First-principles data

* bare Ta(110), ordered monolayer of the alkyne C20H38 (R-C≡CH → RCC* + ½ H2, R = octadecyl), 3.72 molecules per nm², 2 per cell: rev-vdW-DF2 (remark: this kind of calculation missed its lab check; such tilts were far too large) average chain tilt angle with respect to the surface normal 47.5 °